Calculated properties

compound, space group, system, method, remark, result
m-zirconium oxide, -, "substitutional Ni impurity at the Zr site (Ni_Zr), charge +2, spin 1, about C1 symmetry, nucleus: Zr with 7 O at 2.03 to 2.38 Å, 2.38 Å from the atom with the most spin", PBEsol on HSE06 geometries, "hardly checked against measurements for such a metal; a lower, rearranged state exists; the isotropic part lacks core polarization", axial ⁹¹Zr hyperfine coupling b (A∥ = a + 2b) -0.40 MHz
reaction Si3H8* → SiH3SiH2* + SiH3* on Ni-terminated δ-Ni2Si(100) (axes b < a < c) precovered with 2.9 CH2CHCH2 per nm², -, surface cell area 1.05 nm², harmonic transition-state theory on r²SCAN+rVV10//rev-vdW-DF2, "the same calculation in rev-vdW-DF2 missed its lab check on clean surfaces' barriers; the layer rearranges into a higher form than its reference, and a lower one may exist; an adsorbate has partly split; it may split as it lands", log10 of the forward rate constant in s⁻¹ (200 °C) 5.7; log10 of the forward rate constant in s⁻¹ (300 °C) 7.0; log10 of the forward rate constant in s⁻¹ (400 °C) 7.9
homogeneous gas-phase protolytic reaction between MoOCl3F and HF producing MoOCl2F2 and HCl, -, -, ωB97M-V//ωB97X-D3(BJ), this method missed its lab check on activation energies, "activation enthalpy at 298 K (from separated reactants, singlet path) 21.1 kJ/mol"
the aqueous cleavage of the Si-Si bond of SiH(OH)-SiH2 in the ring SiH(OH)(SiH2)5 (a cluster model of amorphous silicon) by water, -, "3 further explicit waters, in pure water, direct path with no adduct", PBE0-D3(BJ)/SMD//B3LYP-D4, this method missed its lab check; the change with temperature is unreliable, "log10 of the Eyring rate per bond in s⁻¹ (80 °C, in pure water) -1.9; log10 of the Eyring rate per bond in s⁻¹ (160 °C, in pure water) -0.9"
gaseous AlMe2(NC4H8)⁻, -, "doublet, anion of: dimethyl(pyrrolidino)aluminium", ωB97X-D3(BJ), the ion is at best metastable, Al-C distance (center to ligand) 2.003 Å; Al-N distance 1.853 Å; C-Al-C angle 114 degrees; C-Al-N angle 109 degrees
"Ru(0001), with a quarter layer of O in hcp hollows (2×2)", -, "band of the bend of CH bonded to two C and Ru (mixed with the C-C stretch of CH bonded to two C and Ru; the 5th highest in wavenumber of 7 such; 2 modes per cell) at the reacting site after the step RuCp2 → Ru(C5H5)* + C5H5*, 1.0 nm² cell", r²SCAN+rVV10, such values missed their lab check in r2SCAN+rVV10; the product may have lower forms, harmonic wavenumber of the band's lowest mode 946 cm-1; harmonic wavenumber of the band's highest mode 972 cm-1
transition state for the gas-phase ligand-exchange reaction SiBr4 + AlI3 → SiBr3I + AlBrI2, -, singlet reaction channel, ωB97X-D3(BJ), -, magnitude of the imaginary frequency 54 cm-1; total Hirshfeld charge on the first reactant's atoms 0.02 e
pseudomorphic Al0.25Ga0.75N on GaN(0001), -, Ga atom (bonded to 4 N at 1.95 to 1.96 Å; 3.4 Å from the defect's centre; 4.2 Å into the Al0.25Ga0.75N from the interface at the Ga face (0001) of GaN) (the lower in binding energy of 2 such) at interstitial H (charge +1; 5.3 Å into the Al0.25Ga0.75N from the interface at the Ga face (0001) of GaN) in a stack, r²SCAN ΔSCF on HSE06 geometries, atoms' shifts narrowly missed their lab check; one small model of the interface; the alloy is an ordered stand-in, core-level Ga 2p binding-energy shift (relative to the same atom without the defect) 0.30 eV
polar orthorhombic (Pca21) ZrO2 with Y on 3.12% of the cation sites and H on 1.56% of the anion sites, -, "stress-free, one quasi-random Zr31YO63H cell, single domain, axis 1 the long one and 3 along the polarization as counted from fluorite", GGA-PBEsol, not checked against measurements, "piezoelectric constant d33 -2.5 pm/V; piezoelectric constant d31 -2.1 pm/V; piezoelectric constant d32 -3.1 pm/V; piezoelectric constant d15 -2.9 pm/V; piezoelectric constant d24 9.4 pm/V; piezoelectric constant d33,f of a clamped film (along c) -4.19 pm/V"
tetragonal PbTiO3, P4mm, K on Pb's site, DD-RSH-CAM, a charge may not be stable; a further charge may be stable; this method missed its lab check, highest stable charge 1 e; lowest stable charge -1 e
HfZrO4, Pc, "F on O's site next to N on O's site, polar orthorhombic phase, Hf and Zr in alternate (001) planes, charge +1, spin 1/2, on the O site with 1 Hf and 2 Zr at a mean 2.11 Å and the O site with 2 Hf and 1 Zr at a mean 2.11 Å, about C1 symmetry, nucleus: Hf with 5 O at 2.04 to 2.20 Å, 1 N at 2.17 Å and 1 F at 2.31 Å, 2.17 Å from the atom with the most spin", r²SCAN on HSE06 geometries, this charge is never the stable one, net spin on the atom (in its Voronoi cell) -0.009 electrons
low-cristobalite SiO2(101) (single-silanol coverage: 4.9 nm⁻²), -, "band of the O-H stretch of weakly hydrogen-bonded OH bonded to Si (the lower in wavenumber of 2 such; one mode per cell) at the reacting site before the step Sn-O-H* + HfCl4 → Sn-O-HfCl3* + HCl (earlier: SnCl4 binds at O-H and loses Cl as HCl, then H2O replaces the grafted group's Cl with OH, releasing HCl (three times)), cell area 1.6 nm²", r²SCAN+rVV10, such values missed their lab check in r2SCAN+rVV10, harmonic wavenumber 3679 cm-1; harmonic wavenumber with D in place of H 2680 cm-1
hydroxylated hexagonal La2O3(0001) (10.0 OH/nm²), -, "C atom (in C6H16N2Zr; bonded to 3 H and N; one of 2 alike) of the adsorbed product of the step O-H* + O-Zr(NEtMe)3* → (O)2Zr(NEtMe)2* + HNEtMe (earlier: Zr(NEtMe)4 binds at O-H and loses NEtMe as HNEtMe), adsorbed at a surface density of 0.83 × 10¹⁴ per cm²", HSE06 ΔSCF on r²SCAN+rVV10 geometries, "its lab check passed, but had no case like this; one of several forms of this termination; the surface is metastable, as it has a lower form; the product may have lower forms; a little less sure, as it converged slowly", "core-level C 1s binding energy (from the vacuum level of the adsorbate-free surface, calibrated to one measured line) 289.07 eV"
interstitial H in amorphous In-W oxide (In:W = 5:1), -, 165-atom sample no. 4, DD-PBE0 + transition-state theory with r²SCAN prefactors, "a learned potential made the glass; the activation energy is too high, to judge by measurements on In-Ga-Zn oxides", "log10 of the defect's diffusivity in cm²/s (at 100 °C, Fermi level at the conduction band minimum, with trapping at charge -1) -22.4; log10 of the defect's diffusivity in cm²/s (at 200 °C, Fermi level at the conduction band minimum, with trapping at charge -1) -17.8; log10 of the defect's diffusivity in cm²/s (at 300 °C, Fermi level at the conduction band minimum, with trapping at charge -1) -14.7; log10 of the defect's diffusivity in cm²/s (at 400 °C, Fermi level at the conduction band minimum, with trapping at charge -1) -12.6"
ring opening of adsorbed cyclo[C(CH)CHCHCHCH] to adsorbed CHCHCHCHCCH on the mixed Hf/N-terminated HfN(100) surface, -, -, harmonic transition-state theory on rev-vdW-DF2, this method missed its lab check on barriers, log10 of the forward rate constant in s⁻¹ (200 °C) -1.0; log10 of the forward rate constant in s⁻¹ (300 °C) 1.5; log10 of the forward rate constant in s⁻¹ (400 °C) 3.3; log10 of the backward rate constant in s⁻¹ (300 °C) 7.1
bare m-WO3(001), -, "reaction N2H4 → NHNH2* + H* (dissociative adsorption), 1.08 nm² surface cell", RPBE//r²SCAN+rVV10, "not checked against measurements; a structure isn't fully relaxed; charge probably enters the slab's conduction band, so it's sensitive to the k-mesh and method; its electronic state is in doubt", "reaction energy (from the separated reactants to the product, at the best site found) 0.29 eV"
4H-carborundum, -, "Sc-F pair (Sc_Si–F_C), 4H polytype, charge -1, spin 1/2, on the hexagonal site of Si and the quasi-cubic site of C, about Cs symmetry, nucleus: C with 4 Si at 1.88 to 1.89 Å, 6.36 Å from the atom with the most spin, mean of 2 alike", DD-PBE0 on HSE06 geometries, -, isotropic ¹³C hyperfine coupling a 13.2 MHz; axial ¹³C hyperfine coupling b (A∥ = a + 2b) 0.88 MHz; net spin on the atom (in its Voronoi cell) 0.011 electrons
clean silicon (001) 2×1 surface under an equibiaxial in-plane strain of +3.0%, -, "reaction Bi (second layer) + Si (top layer) → Bi (top layer) + Si (second layer) (direct exchange between the top two layers; the two bonded atoms swap places directly, with no adatom or vacancy to help), 2.51 nm² surface cell", r²SCAN+rVV10, not checked against measurements; a bare dimer is flat rather than buckled in some state; its electronic state is in doubt; on this stretched face a flat dimer may be lower, activation barrier (from an intermediate) 0.70 eV; reverse barrier 1.83 eV
"slab model of the orthorhombic Pca21 Hf0.5Zr0.5O2 (111) surface (free-standing, 6 cation layers)", -, "polar axis c, Hf and Zr in alternate planes, with 1 × (OH⁻ added on the positive face and H⁺ added on the negative face), doped with 2 Gd for Hf and 1 O vacancy per 45 Å² cell, dopants in the outermost cation layer at the polarization's negative face", one-shot HSE06 on r²SCAN+rVV10 orbitals and geometries, not checked against measurements; includes a lasting rearrangement of the host, solution energy (taking up bixbyite Gd2O3 and giving off monoclinic HfO2) -0.525 eV per Gd
Si dangling bond (backed by two N and one O) with an added SH near the Si2N2O/Si(001) interface, -, 3.4 Å into the a-Si2N2O from interface 2, HISS, "one site in one model; the site was built around H, so may be tight; a lower structure may be missing; its depth differs with its charge; not checked against measurements", binding energy (positive if bound) relative to a free SH radical (charge 0 before and after) 1.40 eV; binding energy (positive if bound) relative to a free SH radical (Fermi level at the VBM of Si) -0.59 eV; binding energy (positive if bound) relative to a free SH radical (Fermi level at mid-gap of Si) 0.11 eV; binding energy (positive if bound) relative to a free SH radical (Fermi level at the CBM of Si) 0.82 eV
a 3-atom Zn cluster on Ag(111), -, "lowest form found, unreacted with the surface", GGA-PBEsol, the same calculation in r2SCAN+rVV10 missed its lab check, binding energy per atom against isolated adatoms (positive if bound) 0.14 eV; energy to detach one atom as an isolated adatom 0.39 eV; energy per atom relative to the bulk metal 0.33 eV; binding energy per atom against free atoms (positive if bound) 1.25 eV
4H-SiC (P63mc) with Tl on 1.56% of the C sites (7.6×10²⁰ cm⁻³), -, "periodic array of neutral dopants, site beside 4 Si (hexagonal), at the undoped r2SCAN lattice, site symmetry 3m, no spin-orbit coupling", HSE06 on r²SCAN geometries, "not checked against measurements; another form is close in energy, and other methods may prefer it", calculated mean energy of the majority-spin impurity band in the gap (above the valence band edge) 1.42 eV; calculated bottom of the majority-spin impurity band in the gap (above the valence band edge) 1.20 eV; calculated top of the majority-spin impurity band in the gap (above the valence band edge) 1.73 eV; filling of the majority-spin impurity band in the gap 100 %; share on Tl of the majority-spin impurity band in the gap 31 %; share on Tl's neighbors of the majority-spin impurity band in the gap 25 %
"rupture of the Si-O bond of SiF2-O in cyclic SiF2O(SiH2O)3 by H3PO4 in water, SiF2O(SiH2O)3 serving as a cluster model of SiO2", -, "microsolvated by 3 extra waters, 1 mol/L etchant, associative route, not the most favorable path found", LC-ωPBE-D3(BJ)/SMD//B3LYP-D4, this method missed its lab check, Gibbs energy barrier at 25 °C (largest rise from the reactants or any minimum reached first) 53.3 kJ/mol
α-AlF3(01-12) at its fivefold site, -, "ligand transfer F* + Si(CH3)3(NMe2) → NMe2* + SiF(CH3)3, which hands NMe2 to a top Al atom (originally bonded to 5 F), 1.92 nm² cell", r²SCAN+rVV10, the product has a lower form, zero-point correction to the reaction energy (from the separated reactants to the separated products) -0.01 eV
hydrolysis of the Ge–O bond of GeH3-OH in aqueous solution, -, "associative pathway in pure water, 3 extra explicit H2O", PBE0-D3(BJ)/SMD//B3LYP-D4, this method missed its lab check, "Gibbs energy barrier at 25 °C (largest rise from the reactants or any minimum reached first) 91.6 kJ/mol; log10 of the Eyring rate per bond in s⁻¹ (25 °C, in pure water) -3.3"
a single Rh adatom at an A step (with a square microfacet) of Pt(111), -, -, transition-state theory on RPBE with PBEsol's prefactor, the same calculation in r2SCAN+rVV10 missed its lab check on barriers; functionals disagree on its spin, rate per path of hopping along the step's foot (25 °C) 0.38 s⁻¹; rate per path of hopping along the step's foot (100 °C) 160 s⁻¹; rate per path of hopping along the step's foot (250 °C) 170000 s⁻¹; rate per path of hopping along the step's foot (400 °C) 7.9e+06 s⁻¹
"AlN(10-10), with one NH2 on each top Al and one H on each top N", -, "adsorbed product of the step N-AlMe2* + N2H4 → N-AlMe(NHNH2)* + CH4 (earlier: AlMe3 monomer binds at N-H and loses Me as CH4), coverage 1.08 per nm²", r²SCAN on r²SCAN+rVV10 geometries, the product may have lower forms, shift of the vacuum level by the adsorbate (relative to the adsorbate-free surface) 0.03 eV
Al diffusion along the Σ3 (112)[1-10] symmetric tilt grain boundary in fcc Rh, -, -, r²SCAN, this method missed its lab check, "activation energy including any defect formation (along [1-10]) 2.45 eV; activation energy including any defect formation (along [11-1]) 2.55 eV; activation energy in the easiest direction minus the bulk's -1.02 eV; activation energy in the easiest direction minus the bulk's, plus the segregation energy -1.11 eV"
copper, Fm-3m, "cleavage fracture on a (111) plane decorated with Mn_Cu substitutional defects, Γ_Mn = 18.09 nm⁻² (1 per primitive 2D cell), cell charge q = 0, cleaved between atomic planes spaced by 2.06 Å", r²SCAN, this method missed its lab check, "change in the relaxed work of separation per Mn atom (its segregation energy from the crystal to the new surface, negative if it embrittles) 0.09 eV; relative change in the relaxed work of separation (from the pure crystal's) 8.5 %"
RuAl, Pm-3m, "randomly placed Ti atoms on Al sites, 2.8 per 100 lattice sites, or 6% of the Al sites, atoms at rest, averaged over directions", r²SCAN + Kubo-Greenwood on PBEsol geometries, -, residual resistivity 9.0 μΩ cm; residual resistivity per defect concentration 3.2 μΩ cm per % of sites
bare Al(111), -, "Ru atom (in O3Ru; bonded to 3 O, and to Al of the surface) of reacted RuO4 (split into O3Ru (on Al) and O (on Al)), coverage 0.91 per nm²", r²SCAN on r²SCAN+rVV10 geometries, other products may be lower, "Bader charge of Ru (ground state) 0.58 e; Bader charge of Ru (with the core hole, counting its charge) 0.38 e; adsorbate's gain of Bader electrons with the core hole (which overstates the charge transfer) 1.05"
the reactant complex of the gas-phase reaction MoH2Cp2 + Si(NH2)(OSiH3)3 → MoH2(NH2)Cp + Si(OSiH3)3(cyclo[CHCHCHCHCH]), -, singlet; second reactant: a molecular model of an amino group on oxide; surface modeled: silicon oxynitride, ωB97X-D3(BJ), -, Si-C distance (bond that the reaction forms) 3.86 Å; Si-C Mayer bond order (bond that the reaction forms) 0.00